Formula	Functional	Remark	Exchange frequency per pathway with a surface atom at 25 °C [s⁻¹]	Exchange frequency per pathway with a surface atom at 100 °C [s⁻¹]	Exchange frequency per pathway with a surface atom at 250 °C [s⁻¹]	Exchange frequency per pathway with a surface atom at 400 °C [s⁻¹]
isolated Cu adatom on Al(111) under 3% biaxial compressive strain	transition-state theory on r2SCAN+rVV10	not checked against measurements; the prefactor is assumed, and may be tenfold off	1400	100000	1.3e+07	1.9e+08
one Ag adatom on strained Cu(100) (ε_xx = ε_yy = +3%)	transition-state theory on RPBE with r2SCAN+rVV10's prefactor	not checked against measurements; the prefactor is assumed, and may be tenfold off	1.8	490	300000	1e+07